When CsHgBr3 (P3121) is calculated with r2SCAN+SOC, the a-axis electrical conductivity per relaxation time σ/τ of the undoped material at 900 K is 0.00063 ×10¹⁸ per Ω m s and the relaxation-time-normalized electrical conductivity of the undoped crystal parallel to the c axis at 900 K is 0.00066 ×10¹⁸ per Ω m s.